Computed values

Calculations on Pd8Sb2Sn [C2/m] with GGA-PBEsol yield an average volume per atom of 16.3 Å^3/atom. Calculations on MoCrAs3P [Cm] with GGA-PBEsol yield an average volume per atom of 15.0 Å^3/atom. With r²SCAN, we obtain for Cu2Lu3MgRh3 [Amm2] an average volume per atom of 17.9 Å^3/atom. Calculations on Hf5Se2Te6 [C2/m] with MACE-MPA-0 (machine-learned potential) yield an average volume per atom of 28.3 Å^3/atom. With TM, we obtain for AlGaIn4Zr6 [I4/mmm] an average volume per atom of 20.6 Å^3/atom. With GGA-PBEsol, we obtain for TaV5W6 [Immm] an average volume per atom of 14.6 Å^3/atom. With DFT-LDA, we obtain for InSbTe3 [Cm] an average volume per atom of 30.7 Å^3/atom. With HSE, we obtain for La4N2O3 [C2/m] an average volume per atom of 19.2 Å^3/atom. Calculations on WSTe [Pmma] with rVV10 yield an average volume per atom of 22.6 Å^3/atom. Calculations on Al4InAs2Sb3 [Cm] with PET-MAD-S 1.6+D3(BJ) (machine-learned potential) yield an average volume per atom of 27.4 Å^3/atom. With SevenNet-l3i5 (machine-learned potential), we obtain for B2Fe2Pt [P4/mbm] an average volume per atom of 9.9 Å^3/atom. Calculations on Au6Ba7Pd2Sr [Fmm2] with MACE-MPA-0 (machine-learned potential) yield an average volume per atom of 33.5 Å^3/atom. Calculations on BS5Y6 [C2/m] with GGA-PBEsol yield an average volume per atom of 20.2 Å^3/atom. With PET-OMAD-S (machine-learned potential), we obtain for Ru3PtZn [C2/c] an average volume per atom of 13.6 Å^3/atom. With r²SCAN, we obtain for ZrCoPt2 [I4/mmm] an average volume per atom of 15.6 Å^3/atom. Calculations on MoS8TaV2 [Imm2] with rev-vdW-DF2 yield an average volume per atom of 17.9 Å^3/atom.